r²SCAN gives YInV2O8 [I-4] a volumetric mass density of 5.278 g cm⁻³, a mean nearest-neighbour distance of 1.819 Å, a unit-cell edge length a of 4.965 Å, a c of 11.07 Å and a mean distance d_avg of the 8 nearest atoms from the In site of 2.303 Å.